DFT results

At the r2SCAN with spin–orbit coupling level, hole carriers in W2CuYBa4O12 (space group P4/mmm) (remark: The undoped crystal's own electrons and holes change the coefficient by 10 μV/K or more up to 10²⁰ per cm³ at 300 K, up to 10²¹ at 600 K and up to 10²¹ at 900 K, and the second set's often at heavier doping and lower temperature too. Those values, of which some even have their sign reversed, hang on the gap, and on giving electrons and holes the same relaxation time. r2SCAN usually makes a gap too narrow. HSE06 gives these bands a gap of 1.37 eV) shows a Seebeck coefficient at 900 K (doping 1e+18 per cm³) of -55 μV/K, a Seebeck coefficient at 900 K (doping 1e+19 per cm³) of -52 μV/K, a Seebeck coefficient at 900 K (doping 1e+20 per cm³) of -22 μV/K and a Seebeck coefficient at 900 K (doping 1e+21 per cm³) of 128 μV/K.

At the HSE06 with spin–orbit coupling level, hole carriers in Ag3LaS3 (space group R-3) shows a Seebeck coefficient at 900 K (doping 1e+18 per cm³) of 769 μV/K, a Seebeck coefficient at 900 K (doping 1e+19 per cm³) of 570 μV/K, a Seebeck coefficient at 900 K (doping 1e+20 per cm³) of 372 μV/K and a Seebeck coefficient at 900 K (doping 1e+21 per cm³) of 176 μV/K.

At the r2SCAN with spin–orbit coupling level, hole carriers in α-magnesium bismuthide (space group P-3m1) (remark: The undoped crystal's own electrons and holes change the coefficient by 10 μV/K or more up to 10²⁰ per cm³ at 300 K, up to 10²⁰ at 600 K and up to 10²⁰ at 900 K, and the second set's often at heavier doping and lower temperature too. Those values, of which some even have their sign reversed, hang on the overlap, and on giving electrons and holes the same relaxation time. r2SCAN can close a real gap. HSE06 gives these bands no gap) shows a Seebeck coefficient at 900 K (doping 1e+18 per cm³) of -90 μV/K, a Seebeck coefficient at 900 K (doping 1e+19 per cm³) of -88 μV/K, a Seebeck coefficient at 900 K (doping 1e+20 per cm³) of -56 μV/K and a Seebeck coefficient at 900 K (doping 1e+21 per cm³) of 66 μV/K.

At the r2SCAN with spin–orbit coupling level, electrons in α-BaZn2As2 (space group Pnma) (remark: The undoped crystal's own electrons and holes change the coefficient by 10 μV/K or more up to 10¹⁸ per cm³ at 600 K and up to 10¹⁹ at 900 K, and the second set's often at heavier doping and lower temperature too. Those values hang on the gap, and on giving electrons and holes the same relaxation time. r2SCAN usually makes a gap too narrow. HSE06 gives these bands a gap of 0.72 eV) shows a Seebeck coefficient at 900 K (doping 1e+18 per cm³) of -186 μV/K, a Seebeck coefficient at 900 K (doping 1e+19 per cm³) of -325 μV/K, a Seebeck coefficient at 900 K (doping 1e+20 per cm³) of -179 μV/K and a Seebeck coefficient at 900 K (doping 1e+21 per cm³) of -66 μV/K.

According to HSE06 with spin–orbit coupling, free carriers (electrons) in CrAg6SiO8 (space group I41/amd) has a Seebeck coefficient at 900 K (doping 1e+18 per cm³) of -327 μV/K, a Seebeck coefficient at 900 K (doping 1e+19 per cm³) of -358 μV/K and a Seebeck coefficient at 900 K (doping 1e+20 per cm³) of -182 μV/K.

At the HSE06 with spin–orbit coupling level, hole carriers in Ta2LaSrO3N3 (space group P1) shows a Seebeck coefficient at 900 K (doping 1e+18 per cm³) of 733 μV/K, a Seebeck coefficient at 900 K (doping 1e+19 per cm³) of 534 μV/K, a Seebeck coefficient at 900 K (doping 1e+20 per cm³) of 337 μV/K and a Seebeck coefficient at 900 K (doping 1e+21 per cm³) of 142 μV/K.

At the HSE06 with spin–orbit coupling level, free carriers (electrons) in Sr6YScB6O18 (space group R-3) shows a Seebeck coefficient at 900 K (doping 1e+18 per cm³) of -746 μV/K, a Seebeck coefficient at 900 K (doping 1e+19 per cm³) of -548 μV/K, a Seebeck coefficient at 900 K (doping 1e+20 per cm³) of -352 μV/K and a Seebeck coefficient at 900 K (doping 1e+21 per cm³) of -166 μV/K.

According to HSE06, hole carriers in IrSmSi3 (space group I4mm) has a Seebeck coefficient at 900 K (doping 1e+18 per cm³) of 7 μV/K, a Seebeck coefficient at 900 K (doping 1e+19 per cm³) of 7 μV/K, a Seebeck coefficient at 900 K (doping 1e+20 per cm³) of 8 μV/K and a Seebeck coefficient at 900 K (doping 1e+21 per cm³) of 7 μV/K.

At the r2SCAN with spin–orbit coupling level, free carriers (electrons) in Ti2PtBa4O10 (space group Cmce) shows a Seebeck coefficient at 900 K (doping 1e+18 per cm³) of -747 μV/K, a Seebeck coefficient at 900 K (doping 1e+19 per cm³) of -549 μV/K, a Seebeck coefficient at 900 K (doping 1e+20 per cm³) of -350 μV/K and a Seebeck coefficient at 900 K (doping 1e+21 per cm³) of -149 μV/K.

At the HSE06 with spin–orbit coupling level, holes in Ag8Te3Se (space group P1) shows a Seebeck coefficient at 900 K (doping 1e+18 per cm³) of -113 μV/K, a Seebeck coefficient at 900 K (doping 1e+19 per cm³) of 368 μV/K, a Seebeck coefficient at 900 K (doping 1e+20 per cm³) of 273 μV/K and a Seebeck coefficient at 900 K (doping 1e+21 per cm³) of 98 μV/K.

According to r2SCAN with spin–orbit coupling, hole carriers in Zr3Lu4O12 (space group P-1) (remark: The holes are so heavy that they may hop rather than move in bands, which the calculation assumes) has a Seebeck coefficient at 900 K (doping 1e+18 per cm³) of 877 μV/K, a Seebeck coefficient at 900 K (doping 1e+19 per cm³) of 679 μV/K, a Seebeck coefficient at 900 K (doping 1e+20 per cm³) of 480 μV/K and a Seebeck coefficient at 900 K (doping 1e+21 per cm³) of 283 μV/K.

According to r2SCAN with spin–orbit coupling, electrons in Ca6TeSe5 (space group C2/m) has a Seebeck coefficient at 900 K (doping 1e+18 per cm³) of -636 μV/K, a Seebeck coefficient at 900 K (doping 1e+19 per cm³) of -438 μV/K, a Seebeck coefficient at 900 K (doping 1e+20 per cm³) of -244 μV/K and a Seebeck coefficient at 900 K (doping 1e+21 per cm³) of -84 μV/K.